DFT results

Formula & Space group & Method & Result \\
\hline
VPd8Pt2 & C2/m & r²SCAN + SOC & magnetocrystalline anisotropy K 0.38 MJ/m³; MAE 0.38 meV per magnetic atom \\
Hf₂Fe₃Ir & No. 194 & r²SCAN + SOC & magnetocrystalline anisotropy K 2.60 MJ/m³; MAE 0.48 meV per magnetic atom \\
Sc₃Mn₂Co₇ & No. 166 & r²SCAN + SOC & magnetocrystalline anisotropy K 0.027 MJ/m³; MAE 0.0031 meV per magnetic atom \\
BaNi₆As₂ & No. 123 & r²SCAN + SOC & magnetocrystalline anisotropy K -0.59 MJ/m³; MAE -0.53 meV per magnetic atom \\
MnPdZn2 & I4/mmm & r²SCAN + SOC & magnetocrystalline anisotropy K 0.14 MJ/m³; MAE 0.051 meV per magnetic atom \\
Cr₂CoNi & No. 47 & r²SCAN + SOC & magnetocrystalline anisotropy K 0.33 MJ/m³; MAE 0.032 meV per magnetic atom; μ₀H_a 2.7 T; κ (magnetic hardness) 2.09; theoretical maximum energy product 19 kJ/m³ \\
Ti₂CoNi & No. 38 & r²SCAN + SOC & magnetocrystalline anisotropy K 0.0040 MJ/m³; MAE 0.0013 meV per magnetic atom \\
Sc₂CoAu & No. 123 & r²SCAN + SOC & magnetocrystalline anisotropy K -1.74 MJ/m³; MAE -0.76 meV per magnetic atom \\
MnNi₄Ir & No. 65 & r²SCAN + SOC & magnetocrystalline anisotropy K 0.84 MJ/m³; MAE 0.074 meV per magnetic atom; μ₀H_a 1.9 T; κ (magnetic hardness) 0.93; theoretical maximum energy product 243 kJ/m³ \\
Fe₅Pt₆Cu & No. 65 & r²SCAN + SOC & magnetocrystalline anisotropy K 4.38 MJ/m³; MAE 0.91 meV per magnetic atom; μ₀H_a 8.4 T; κ (magnetic hardness) 1.79; theoretical maximum energy product 342 kJ/m³ \\
NbCrNi & No. 38 & r²SCAN + SOC & magnetocrystalline anisotropy K 0.062 MJ/m³; MAE 0.016 meV per magnetic atom \\
CuFeV₂O₇ & No. 5 & r²SCAN + SOC & magnetocrystalline anisotropy K 0.056 MJ/m³ \\
Y₂Co₃Ru₃B₄ & No. 10 & r²SCAN + SOC & magnetocrystalline anisotropy K 0.42 MJ/m³; MAE 0.13 meV per magnetic atom \\
Ni₁₄GaSn & No. 123 & r²SCAN + SOC & magnetocrystalline anisotropy K 0.22 MJ/m³; MAE 0.020 meV per magnetic atom; μ₀H_a 1.0 T; κ (magnetic hardness) 0.98; theoretical maximum energy product 57 kJ/m³ \\
ScCo₂RhC & No. 123 & r²SCAN + SOC & magnetocrystalline anisotropy K 0.24 MJ/m³; MAE 0.046 meV per magnetic atom \\
CoPd₄Pt₄ & No. 139 & r²SCAN + SOC & magnetocrystalline anisotropy K 0.96 MJ/m³; MAE 0.80 meV per magnetic atom; μ₀H_a 5.3 T; κ (magnetic hardness) 2.43; theoretical maximum energy product 41 kJ/m³ \\
MnCo₄Al₅ & No. 123 & r²SCAN + SOC & magnetocrystalline anisotropy K -0.0079 MJ/m³; MAE -0.0012 meV per magnetic atom \\
C₆H₁₂Cl₂MnN₄O₂ & No. 14 & r²SCAN + SOC & magnetocrystalline anisotropy K 0.0041 MJ/m³; MAE 0.0072 meV per magnetic atom \\
VPd₄Au & No. 47 & r²SCAN + SOC & magnetocrystalline anisotropy K 0.28 MJ/m³; MAE 0.16 meV per magnetic atom \\
PdCrSe4 & C2/m & r²SCAN + SOC & magnetocrystalline anisotropy K 0.87 MJ/m³; MAE 0.66 meV per magnetic atom \\
NiRh4AuGa2 & P4/mmm & r²SCAN + SOC & magnetocrystalline anisotropy K -1.04 MJ/m³; MAE -0.72 meV per magnetic atom \\
PbFeF₅ & No. 15 & r²SCAN + SOC & magnetocrystalline anisotropy K 0.0027 MJ/m³; MAE 0.0019 meV per magnetic atom \\
Y₂CoSe & No. 63 & r²SCAN + SOC & magnetocrystalline anisotropy K 0.045 MJ/m³; MAE 0.025 meV per magnetic atom \\
ZrFeCoP₂ & No. 119 & r²SCAN + SOC & magnetocrystalline anisotropy K -0.079 MJ/m³; MAE -0.031 meV per magnetic atom \\
FePd₆Cu & No. 123 & r²SCAN + SOC & magnetocrystalline anisotropy K -0.31 MJ/m³; MAE -0.22 meV per magnetic atom \\
Mn₃Co₄As & No. 139 & r²SCAN + SOC & magnetocrystalline anisotropy K -0.049 MJ/m³; MAE -0.0040 meV per magnetic atom \\
FePt2Cu & I4/mmm & r²SCAN + SOC & magnetocrystalline anisotropy K 0.69 MJ/m³; MAE 0.24 meV per magnetic atom; μ₀H_a 2.0 T; κ (magnetic hardness) 1.09; theoretical maximum energy product 147 kJ/m³ \\
C20H20MnN6O10 & P-1 & r²SCAN + SOC & magnetocrystalline anisotropy K 0.0077 MJ/m³; MAE 0.026 meV per magnetic atom \\
CrHfN₂ & No. 141 & r²SCAN + SOC & magnetocrystalline anisotropy K -0.14 MJ/m³; MAE -0.037 meV per magnetic atom \\
Cr₃GeC₂ & No. 194 & r²SCAN + SOC & magnetocrystalline anisotropy K -0.76 MJ/m³; MAE -0.10 meV per magnetic atom \\
FeNi₁₄Sb & No. 123 & r²SCAN + SOC & magnetocrystalline anisotropy K 0.34 MJ/m³; MAE 0.029 meV per magnetic atom; μ₀H_a 1.1 T; κ (magnetic hardness) 0.85; theoretical maximum energy product 116 kJ/m³ \\
HfCoSi & No. 62 & r²SCAN + SOC & magnetocrystalline anisotropy K 0.10 MJ/m³; MAE 0.027 meV per magnetic atom \\